compound & symmetry & system & method & result \\
\hline
Y₄CoNi₃Ga₈ & Cm & - & SG4 & average DOS within approximately ±0.4 eV of the Fermi level 0.527 states/eV per atom \\
Hf2InSi2 & Immm & - & GGA-PBEsol & average DOS within approximately ±0.2 eV of the Fermi level 0.373 states/eV per atom \\
VAg₈ & I4/mmm & spins alternating (001) planes & r²SCAN & net magnetic moment μ 0.00 Bohr magnetons per atom \\
PbSbSe₂I & C2/m & at 6 GPa & HSE12 & calculated minimum direct band gap 1.650 eV \\
C₄₈H₂₀Cl₄ & P-1 & at 4 GPa & r²SCAN+D3(BJ) & lowest q = 0 optical phonon frequency ν_opt (minus sign if imaginary) 51.39 cm-1 \\
TaNbW6 & P4/mmm & - & PET-OMAD-S (machine-learned potential) & mean atomic volume 16.1 Å3/atom \\
RhAgNiAl5 & P3m1 & at 2 GPa & HSE & mean atomic volume 14.9 Å3/atom \\
In₅AsSb₄ & I-4 & - & HSE12 & calculated minimum direct band gap 0.498 eV \\
TiSnPt2S8 & C2/m & - & GGA-PBEsol & ΔE_f -0.60 eV/atom \\
CdScPS & R3m & - & PET-OMAD-S (machine-learned potential) & bulk modulus B_0 64 GPa \\
AuInS2 & P42/m & - & HSE06+BSE & E_b (lowest direct exciton) 0.867 eV; spectral position of the lowest-energy bright exciton 3.371 eV; 589 nm refractive index with excitonic contributions included 2.333 \\
Sc2SnTe & I-42d & - & GGA-PBEsol & lowest q = 0 optical phonon frequency ν_opt (minus sign if imaginary) -25.40 cm-1 \\